We ran rev-vdW-DF2 on the reaction O2* → 2 O* on Ir(111) precovered with 1.9 (Cp) per nm² (1.61 nm² cell) (remark: the layer has a lower arrangement that the search missed) and found that its transition-state O–O bond length for the bond being broken is 1.67 Å, its TS imaginary mode frequency with a frozen slab (absolute value) is 373 cm-1, its q_ads(TS), net Bader charge is -0.94 e and its zero-point energy contribution to the forward activation barrier is -0.03 eV.